Simulation summary

- SiCl₂F₃I (Cmce), at 0.5 GPa: DSH computed lowest direct bandgap 5.589 eV
- C₄HP₅ (P2₁/c): rVV10 heat of formation 0.52 eV atom⁻¹
- Cd₂Be₄Se₃Te₃ (P3m1), +2.4% biaxial strain in the (0001) plane, other dimensions held: HSE06 computed electronic band gap 1.38 eV
- Ca₂ScAgS₄ (P2/m): HSE06 computed electronic band gap 1.38 eV
- TiMnPt₂ (P4/mmm): MS2 (remark: doubtful) computed electronic band gap 0.00 eV
- CdZn₃SiO₆ (R3m): PBEsol cell volume per atom 11.4 Å3/atom
- MgNbOsAl (F4̄3m): PET-OMat-S (machine-learned potential) compression modulus 170 GPa
- Hg4Se3S (Cc): LDA (remark: doubtful: it includes the strain energy of another functional's geometry) heat of formation -0.15 eV atom⁻¹